DFT results

Calculations on tetragonal Co1 Fe1 P2 Sr1 [I-4m2] with HSE06 hybrid DFT yield a DOS near EF (about ±0.2 eV) of 0.254 states/eV per atom, a Hill shear modulus of 70.91 GPa, an E_VRH of 173.3 GPa, a C11 of 265.4 GPa, a C12 of 54.75 GPa and a C13 of 58.30 GPa.